Simulation summary

cadmium aluminum oxide CdAl10O16 (R3m, no. 160)
functional: r2SCAN
density: 4.11 g/cm³
energy above competing phases: 49 meV/atom
cohesive energy: 6.16 eV/atom

Zn2Cr5(PO4)6 (P-1, no. 2)
functional: r2SCAN+U
density: 3.95 g/cm³
energy above competing phases: 0 meV/atom

Ba8Rh2H (C2/m)
functional: r2SCAN+rVV10
density: 4.39 g/cm³
energy above competing phases: 42 meV/atom
cohesive energy: 3.09 eV/atom
states at Fermi level: 0.62 per eV per atom

palladium zinc phosphide Pd5Zn2P (Pbam, no. 55)
functional: r2SCAN
density: 10.10 g/cm³
energy above competing phases: 25 meV/atom
cohesive energy: 3.88 eV/atom
states at Fermi level: 0.32 per eV per atom

thallium niobium selenide TlNbSe2 (P-6m2, no. 187)
functional: r2SCAN
density: 8.18 g/cm³
energy above competing phases: -13 meV/atom
cohesive energy: 4.25 eV/atom
states at Fermi level: 0.32 per eV per atom

La-Mg-Pd compound LaMg4Pd (Pmma, no. 51)
functional: r2SCAN
density: 4.01 g/cm³
energy above competing phases: 14 meV/atom
cohesive energy: 2.84 eV/atom
states at Fermi level: 0.70 per eV per atom

scandium tungsten carbide Sc2WC2 (C2/c, no. 15)
functional: r2SCAN
density: 7.07 g/cm³
energy above competing phases: -38 meV/atom
cohesive energy: 6.82 eV/atom
states at Fermi level: 0.39 per eV per atom

strontium cadmium oxide Sr3CdO4 (Pm-3m, no. 221)
functional: r2SCAN+rVV10
density: 5.72 g/cm³
energy above competing phases: 40 meV/atom
cohesive energy: 4.89 eV/atom

zirconium tin selenide ZrSnSe4 (P2/m, no. 10)
functional: rev-vdW-DF2
density: 5.62 g/cm³
energy above competing phases: 90 meV/atom
states at Fermi level: 0.28 per eV per atom

Mg(OH)F (Pnma, no. 62)
functional: r2SCAN
density: 2.79 g/cm³
energy above competing phases: -5 meV/atom
cohesive energy: 4.56 eV/atom
measured: Mg(OH)F (phase not stated): density 2.743 g/cm³ (X-ray density, X-ray cell volume)

scandium nickel silicide Sc3Ni4Si4 (Immm, no. 71)
functional: r2SCAN
density: 5.16 g/cm³
energy above competing phases: -1 meV/atom
cohesive energy: 5.34 eV/atom
states at Fermi level: 0.42 per eV per atom

copper zinc indium sulfide CuZn3InS5 (C222_1, no. 20)
functional: r2SCAN
density: 4.40 g/cm³
energy above competing phases: 4 meV/atom
cohesive energy: 3.38 eV/atom